When ScInS2 (space group P63/mmc) (-3% biaxial strain in the (0001) plane) is calculated with r2SCANh, the strain energy per atom is 15.28 meV per atom and the average in-plane stress (tensile positive) is -3.795 GPa.
We ran GGA-PBEsol on TaNbMo2 (space group P4/mmm) (remark: without LO-TO splitting) and found that its ω_max(Γ) is 260 1/cm.
We ran r²SCAN on Mg₂ZnCaO₄ (space group Pmm2) and found that its volumetric mass density is 4.291 g/cc, its mean nearest-neighbour distance is 2.130 Å, its a-axis lattice constant is 3.073 Å, its lattice constant b is 4.424 Å, its cell length c is 6.208 Å and its Ca–neighbour distance averaged over the 6 closest atoms is 2.266 Å.
When CoTi₂N (space group Cmcm) is calculated with OFR2 (remark: doubtful: it includes the strain energy of another functional's geometry), the formation energy from the elements is -1.1 eV per atom.
When CuScOTe (space group P4/nmm) is calculated with GGA-PBEsol (remark: without LO-TO splitting), the ω_max(Γ) is 518 1/cm.
When Ni₃RuSi₂ (space group P4mm) is calculated with HSE, the formation energy from the elements is -0.5 eV per atom.
We ran LDA on Au₂TiCaGe (space group I4̄m2) and found that its formation energy from the elements is -0.5 eV per atom.
We ran r²SCAN on AgTi₂ (space group I4/mmm) (-1.5% uniaxial strain along [001]) and found that its mean atomic volume is 17 Å^3/atom.
We ran r²SCAN on C54 TiGe2 (space group Fddd) (-1.5% uniaxial strain along [001]) and found that its d_max from Ti to its first coordination shell is 2.928 Å and its avg. transverse strain εT is 0.365 %.
When VNiCoSi₃ (space group I2₁2₁2₁) is calculated with r2SCAN+rVV10, the formation energy from the elements is -0.4 eV per atom.
We ran HSE on tetragonal strontium acetylide (-2.4% biaxial strain in the (110) plane) and found that its calculated electronic band gap is 2.9 eV.
We ran GGA-PBEsol on Al₃Ru₂ (space group I4/mmm) and found that its basal-plane ρe-ph at room temperature is 6.700 micro-ohm cm, its phonon contribution to the c-axis resistivity at room temperature is 22.70 micro-ohm cm, its λep is 0.167 and its electronic mean free path ℓ at room temperature is 21.41 nm.
We ran r²SCAN on Ru₆WNbSi₄ (space group I4/mmm) (at 4 GPa) and found that its mean atomic volume is 13 Å^3/atom.
We ran r²SCAN on CoNb₂ (space group I4/mcm) (remark: without LO-TO splitting) and found that its ω_max(Γ) is 312 1/cm.
When CdPb₅S₅Se (space group P3m1) (-1% uniaxial strain along [0001]) is calculated with r²SCAN, the strain energy per atom is 0.458 meV per atom and the applied uniaxial stress (σ > 0 for tension) is -0.558 GPa.
When Ni₂Mn (space group Fd3̄m) is calculated with LDA (remark: not the ground state), the mean atomic volume is 11 Å^3/atom.